When a (001)-oriented surface of Ca2Fe7O11 (space group C2/m, no. 12) (terminated by CaO over O and Fe, from the bulk band edges) is calculated with DFT-HSE06, the CBM depth below vacuum is 1.9 eV.
We ran DFT-r2SCAN on a (01-12)-oriented surface of C4Hf3Mo (space group R-3m, no. 166) (terminated by half a layer of C over half a layer of Hf, half a layer of C and HfMo) and found that its surface energy σ is 2.7 J m-2.
We ran DFT-r2SCAN on a randomly substituted solid solution of Co21Ga0.5Hf1.5B6 (space group Fm-3m, no. 225) and found that its formation energy is -0.2 eV/atom.
We ran DFT-r2SCAN on a (111)-oriented surface of rock-salt yttrium monoarsenide (space group Fm-3m, no. 225) (terminated by half a layer of Y over As) and found that its electron work function is 1.9 eV.